Simulation summary

r²SCAN gives Cu2Al3 [P-3m1] a heat of formation of -0.2 eV per atom.
r²SCAN+D4, averaged at 300 K gives Ge2Te3I4 [#12] a mean hole effective mass m_h* of 1.01 m0.